crystal & symmetry & case & method & WF [eV] \\
\hline
CuSn4 & Ccce & (110) surface, 11.4 Å film & AM05 & 4.0 \\
monoclinic Ni3 Sn4 & C2/m & (001)-oriented surface, 14.9 Å film & DFT (PBE) & 4.1 \\
Cu3Ti-type Cu$_{3}$Sn & - & (100)-oriented surface, 4.3 Å film & DFT (PBEsol) & 4.7 \\
orthorhombic Mo3 N2 W1 & Imm2 & (100)-oriented surface, 8.4 Å film & DFT (PBE) & 4.0 \\